formula & system & functional & remark & result \\
\hline
Cl diffusion along the coincidence interface of Ir(111) with N-terminated wurtzite AlN(000-1) & 4:3 supercell match, relative rotation 30°, with the strain (1% and 1%) applied to AlN & RPBE & the same calculation in r2SCAN missed its lab check; an idealized interface & Em^[-101] (Cl interstitial/interstitialcy) 1.37 eV; Em^[1-21] (Cl interstitial/interstitialcy) 1.37 eV \\
c-boron nitride & (V_N + Mg_B) complex, most favourable atomic arrangement for each defect charge & DD-r2SCAN & not checked against measurements & min eig(Pij), elastic dipole tensor, q = +1, EF − E_VBM = 0 (positive for expansion) 12.1 eV; intermediate principal value of the elastic dipole tensor (positive = expansive) for charge state +1, Fermi level at the VBM 23.2 eV; largest principal value of the elastic dipole tensor in charge state +1 with the Fermi level at the VBM (positive for lattice expansion) 23.2 eV \\
initially clean TiO₂-ended tetragonal SrTiO₃(001) slab in which 2.5 O nm⁻² have each been replaced by 2 Br & 1.21 nm² slab cell & r2SCAN+rVV10 & a rebuilt layer, which a real surface needn't reach & mean Bader charge before modification of surface Ti bonded to 1 Br of the added atoms 2.29 e; post-modification mean Bader charge of surface Ti bound to 1 added Br 2.24 e; ⟨d(Ti–O)⟩ of the intact back bonds before modification for surface Ti bonded to 1 of the added Br atoms 1.931 Å; mean bond distance from surface Ti carrying 1 added Br to its back-bonded O neighbours, intact bonds, after modification 1.945 Å \\
bare Mo(110) & N atom (bonded to 2 C and Hf) of intact adsorbed Hf(NEtMe)4, coverage 0.65 per nm² & r2SCAN ΔSCF on r2SCAN+rVV10 geometries & not checked against measurements & initial-state part of the N 1s shift (relative to N bonded to 2 C and Hf in gaseous Hf(NEtMe)4, after adding the adsorbate-free surface's work function) 1.63 eV \\